First-principles data

Crystal & System & Functional & Remark & Mean ICOHP in the starting surface of the carbon–silicon back bonds that remain intact, surface C subsequently bonded to 1 added Cl [eV] & Bond-averaged ICOHP for intact back bonds from surface C with 1 added Cl to neighboring Si, after modification [eV] \\
\hline
4H-SiC(0001̄):H (1 ML H on the top C layer) after substitution of 1.0 H nm⁻² by Cl & 0.98 nm² cell & r²SCAN+rVV10 & from a provisional projection; on the hexagonally stacked one of this polytype's two terraces & -7.27 & -7.13 \\